{"formula": "Pu2C3-type yttrium sesquicarbide", "case": "-1% axial strain in the [111] direction", "xc": "PET-OMat-S (machine-learned potential)", "volume [Å³ per atom]": 14.0}
{"formula": "Ba₂TiNbTe₆", "sg": "P3̄m1, No. 164", "xc": "PBEsol", "energy of formation [eV per atom]": -0.97}